At the r²SCAN+U shifted to the HSE06 gap level, monoclinic MnO₇P₂Zn in P2₁/c, monoclinic shows an optical absorption edge at 1 μm⁻¹ (direct transitions only) of 6.30 eV, a calculated absorption onset relative to the band gap of 1.36 eV, an optical absorption edge at 10 μm⁻¹ (direct transitions only) of 7.71 eV, a direct optical absorption coefficient α at λ = 589 nm of 0.00 per μm and a limiting efficiency of a 0.5-micrometre-thick solar cell based on the direct absorption spectrum of 0.0 %. At the DFT (r2SCAN) level, tetragonal Mn₆PtRu in P4/mmm, tetragonal shows a local magnetic moment on Ru of 0.20 μB and a local magnetic moment on Pt of 0.13 μB. According to r²SCAN+rVV10, trigonal BaS₆SbTa in P312, trigonal has an absolute value of the nuclear quadrupole coupling constant of tantalum of 375 MHz, a frequency of the uppermost Ta NQR line of 80.4 MHz, a zz component of the Sb electric-field-gradient tensor in its principal axis system of -1.60 ×10²¹ V/m², a η_Q(Sb) of 0.00, an absolute value of the nuclear quadrupole coupling constant of antimony of 21.0 MHz and a frequency of the uppermost Sb NQR line of 6.29 MHz. According to DFT (r2SCAN), trigonal AlGaLa₂Ni₄ in P-3m1, trigonal has a G-modulus of 34.2 GPa, an E of 90.9 GPa, a Poisson ratio of 0.33, a density of 6.89 g/cm^3, a bulk modulus of 87.6 GPa and a universal anisotropy index A^U of 0.81. At the DFT (r2SCAN) level, tetragonal Au₃Ga₄MgSr₂ in P-4m2, tetragonal shows a R(450 nm) of 53 %, a R(550 nm) of 66 %, a R(633 nm) of 64 % and a R(650 nm) of 62 %. At the hybrid DFT (HSE06) level, rhombohedral CeO₈Pa₃ in R-3m, rhombohedral shows a calculated electronic band gap of 0.0 eV. According to DFT (r2SCAN), orthorhombic Au₃Ba₂In in Fmmm, orthorhombic has a (ρλ)_max (worst transport axis) of 27.5 ×10⁻¹⁶ Ω m². At the r²SCAN+U level, tetragonal FrK₂O₄V in I-42m, tetragonal shows an absolute value of the nuclear quadrupole coupling constant of oxygen of 0.930 MHz and a frequency of the uppermost O NQR line of 0.252 MHz. According to r²SCAN+rVV10, CaAl2Si2-type BaMg2As2 in P-3m1 has a zz component of the Ba electric-field-gradient tensor in its principal axis system of -4.37 ×10²¹ V/m², a η_Q(Ba) of 0.00, an absolute value of the nuclear quadrupole coupling constant of barium of 24.9 MHz, a frequency of the uppermost Ba NQR line of 12.5 MHz, a zz component of the Mg electric-field-gradient tensor in its principal axis system of 0.038 ×10²¹ V/m² and a η_Q(Mg) of 0.00. According to r²SCAN+rVV10, rhombohedral Br₂SeSr₂ in R-3m, rhombohedral has a density of states effective mass for electrons of 2.0 m0, a conduction-band effective DOS at 300 K of 6.9e+19 per cm³, a CB1–CB2 separation of 1.44 eV, a hole effective mass of 2.0 m0, a DOS effective mass m*_DOS (holes) of 3.8 m0 and a 300 K effective density of valence-band states N_V of 1.9e+20 per cm³. According to DFT (r2SCAN), tetragonal As₅Ba₂Cu₆ in I4/mmm, tetragonal has a DOS at E_F of 0.43 per eV per atom. According to DFT (r2SCAN), orthorhombic MoTiV in Imma, orthorhombic has a formation enthalpy of 0.0 eV/atom.